At the BKS (force field) level, low cristobalite (SiO2) shows a ΔE relative to P1 of -163.6 meV atom⁻¹.
At the PBEsol level, hexagonal WO3 [P6/mmm, hexagonal] (remark: doubtful: it includes the strain energy of another functional's geometry) shows a ΔE relative to P1 of -10.74 meV atom⁻¹.